Calculated properties

transition-state theory on optB88-vdW//r2SCAN+rVV10 (no better than guessing on published processes) predicts that the initial uptake of TaCl5 after the inhibitor (dimethylamino)trimethylsilane (100 Pa; a layer with a one-molecule gap in each cell wherever it stays) on clean W(110) vs. a-Si$_3$N$_4$ bearing 4.3 NH$_2$/nm² and 4.3 NH/nm² (precursor at 10 Pa) (remark: r2SCAN+rVV10 missed its lab check on sticking probabilities; first steps on ideal surfaces, not a film's selectivity; one patch of a glass that a learned potential made; the slab has a lower form; this approach missed its lab check on selectivity; uptake on W(110) may be too high) has a log10 of the relative uptake rate on W(110) versus Si$_3$N$_4$ at 250 °C of 0.0, a log10 of the relative uptake rate on W(110) versus Si$_3$N$_4$ at 400 °C of 0.0 and a log10 of the relative uptake rate on W(110) versus Si$_3$N$_4$ at 550 °C of 0.1.